Simulation summary

| Compound | Space group | System | Method | Electron work function [eV] |
|---|---|---|---|---|
| Hf₃Si | P4₂/n | (001)-oriented surface | r²SCAN | 4.0 |
| HfZn | Pm3̄m | (310)-oriented surface | r²SCAN | 4.0 |